{"formula": "hexagonal LaNi₄Zn", "sg": "P-6m2, hexagonal", "xc": "r2SCAN", "field gradient Vzz (La) [×10²¹ V/m²]": 7.71, "field gradient's asymmetry (La)": 0.00, "quadrupole coupling size (La) [MHz]": 38.4, "highest NQR line (La) [MHz]": 8.23, "field gradient Vzz (Zn) [×10²¹ V/m²]": -8.21, "field gradient's asymmetry (Zn)": 0.00}